Calculated properties

## CHCHCCHCH adsorbed on Ir(100)
rev-vdW-DF2 results
minimum adsorbate–surface C–Ir distance: 2.04 Å
internal C-H bond length of the adsorbate: 1.10 Å
longest intra-adsorbate C-C bond length: 1.45 Å